Calculated properties

| formula | system | method | remark | Bader charge of the reacting Si atom at the transition state [e] |
|---|---|---|---|---|
| amorphous SiO2 with an OH coverage of 4.1 nm⁻² | etch step (*O)3Si(OH) + H2O(g) + H2O(g) → (*O)2Si(OH)2 + *OH + H2O(g) (H2O breaking the Si-O back bond, with a second H2O as the proton's relay), at a site where one Si atom starts bonded to O at 1.59, O at 1.61, O at 1.64, O at 1.65 Å, 1.45 nm² cell | r2SCAN+rVV10 | one patch of a glass that a learned potential made; one site of one small amorphous model; the surface is metastable, as it has a lower form | 3.34 |